MgIn<sub>2</sub>O<sub>4</sub> [Cmce, no. 64] by SCAN → computed energy band gap 1.22 eV
SrRh<sub>2</sub>SiGe [P4/nmm, no. 129] by hybrid DFT (HSE06) (remark: without LO-TO splitting) → highest Γ-point phonon frequency 374 cm⁻¹
CaSrO<sub>4</sub> [C2/m, no. 12], at p = 12 GPa by hybrid DFT (HSE06) → cell length a 6.345 angstrom, lattice constant b 4.719 angstrom, c 4.718 angstrom, ρ<sub>calc</sub> 4.507 g/cc, mean NN distance 1.788 angstrom, mean bond length between the Ca site and its 10 nearest neighbours 2.463 angstrom
PbSnTe2 [Pmmm] by MS2 (remark: doubtful: it includes the strain energy of another functional's geometry) → ΔH<sub>f</sub> -0.30 eV atom⁻¹
Sr<sub>2</sub>Cu<sub>2</sub>CdGe<sub>3</sub> [Amm2, no. 38] by DFT (PBEsol) → cell volume per atom 21.1 Å3/atom
wurtzite MnTe, -1% biaxial strain parallel to (10-10) by DFT-LDA (remark: not the ground state) → density of states within about 0.2 eV of the Fermi energy 0.753 states/eV per atom, average Fermi velocity 1.454 10⁵ m/s, spin polarization near E<sub>F</sub> -68.46 %, largest atomic spin magnetic moment 4.165 μ_B; vs expt.: unstrained MnTe (NiAs type, P63/mmc): ordered moment = 5 μB (for Mn)
AuKCl4 [C2/c], lattice fixed to that of RbAuCl4 by SCAN → computed energy band gap 2.30 eV
Y2ScAlN4 [C2/m], -1% uniaxial strain along [010] by DFT (PBEsol) → cell length a 10.69 angstrom, lattice constant b 3.204 angstrom, c 5.679 angstrom, ρ<sub>calc</sub> 5.287 g/cc, mean NN distance 2.227 angstrom, shortest Y–neighbor distance in the first coordination shell 2.329 angstrom
Zr<sub>3</sub>W<sub>2</sub> [I4/mmm, no. 139], ε = +1.6% along [001], all other strain components zero by hybrid DFT (HSE06) → computed energy band gap 0.00 eV
cubic Mn<sub>3</sub>Ga [Fm-3m, no. 225], at p = 6 GPa by hybrid DFT (HSE06) → magnetization M 0.99 μ_B/atom; vs expt.: Mn3Ga (cubic D0_3, Fm-3m): saturation moment per atom = 0.133 μB (film, 300 K, on V-buffered MgO, possible atomic disorder)
YAu<sub>2</sub>Ga<sub>2</sub> [P4/nmm, no. 129] by SevenNet-0 (machine-learned potential) → cell volume per atom 20.2 Å3/atom
chalcopyrite CdSnAs<sub>2</sub> by DFT (r2SCAN) → cell volume per atom 28.4 Å3/atom